MnFe$_{2}$Ga intermetallic (space group I4/mmm) (+2.25% biaxial strain in the (001) plane, other dimensions held) was studied in WC, where its DOS within ~0.4 eV of E$_{F}$ equals 0.881 states/eV per atom and its largest single-site spin moment (m$_{max}$) equals 2.299 Bohr magnetons.